Simulation summary

At the MACE-MPA-0 (machine-learned potential) level, Ru_Co (next to 10 Co and 2 Cu) in Co₆Cu (space group C2/m) (1 in every 30 substituted) shows a substitution energy of 0.65 eV.
According to PBEsol, ZnHfO₃ (space group R3̄) has an electron effective mass of 0.39 m_e.
According to LDA, CrSeBr (space group P3m1) has an elastic constant C33 of 31.15 GPa, an elastic constant C44 of 9.08 GPa, a largest spin moment on one atom of 2.851 μB, a magnetocrystalline anisotropy (positive for an easy axis) of 0.000 meV/atom, a magnetocrystalline anisotropy per volume (positive for an easy axis) of 0.003 MJ/m³ and an orbital moment of the most magnetic element of 0.010 μB.
At the N12-SX level, a freestanding sheet of Mo₂SSe₂Te (remark: doubtful) shows an ionization potential of 5.58 eV.